First-principles data

optPBE-vdW predicts that VPd2 in C2/m has a density of electronic states g(E) within roughly 0.4 eV on either side of the Fermi level of 0.868 states/eV per atom.
DFT-r2SCAN predicts that the (100) orthorhombic Co₃Fe₂Mn surface in Cmmm (8.3 Å thick film) has a density of electronic states g(E) within roughly 0.2 eV on either side of the Fermi level of 0.628 states/eV per atom, an electron spin polarization in an energy window around EF of -56.20 % and a max. atomic spin moment ms of 4.187 Bohr magnetons.
DFT-HSE06 gives the (001) orthorhombic AlCu₅Ni₆ surface in Immm (5.3 Å thick film) an electron work function of 4.67 eV.
DFT-PBEsol predicts that a (100)-oriented film of barium thioaluminate (film thickness ~8 Å, plane indexed on the ordered lattice, Se replacing the outermost S atoms) has a mean nearest-neighbor separation of 2.431 Å, a vertical distance between the top and bottom atoms of 6.752 Å and a distance from a substituted site to the nearest host atom in the film of 2.379 Å.
DFT-r2SCAN predicts that Y6Sb5Se in C2/m has a density of electronic states g(E) within roughly 0.4 eV on either side of the Fermi level of 0.211 states/eV per atom.
DFT-HSE06 gives the (110) tetragonal Ba₂MgSr surface in P4/mmm (18.3 Å thick film) a calculated VBM–CBM gap of 0.00 eV.
DFT-r2SCAN predicts that a neutral S monovacancy (6-fold site) in a sheet of SSb₂Te₂ (40-atom supercell, referenced to the pure elements) (remark: doubtful: the cells may differ in a second way, such as a distortion that only some of them made, so their differences needn't come from the stated change) has a ΔEf of 1.28 eV.
PET-OMAD-S (machine-learned potential) predicts that orthorhombic In₂Pd in Fddd has a cell volume per atom of 20.0 Å^3/atom.
DFT-PBEsol predicts that a neutral Pt monovacancy in tetragonal Au₂PtY in I4̄m2 (36-atom supercell, referenced to the pure elements) has a ΔEf of 1.46 eV.
DFT-HSE06 predicts that the (010) surface of In6Ga2Bi in C2/m (9.4 Å film) (remark: doubtful) has a density of electronic states g(E) within roughly 0.2 eV on either side of the Fermi level of 0.388 states/eV per atom.
DFT-r2SCAN predicts that the (100) monoclinic Mo₂Nb₆Ta surface in C2/m (14.6 Å thick film) has an electron work function of 3.79 eV.
SOGGA predicts that tetragonal BaCu₄FeLa₄O₁₃ in P4/m has a density of electronic states g(E) within roughly 0.4 eV on either side of the Fermi level of 0.273 states/eV per atom, an electron spin polarization in an energy window around EF of -32.73 % and a max. atomic spin moment ms of 3.143 Bohr magnetons.